Computed values

With GGA-PBEsol, we obtain for trigonal WRe2 (space group P-3m1, No. 164) a cell length a of 2.770 Å and a c-axis lattice parameter of 13.59 Å.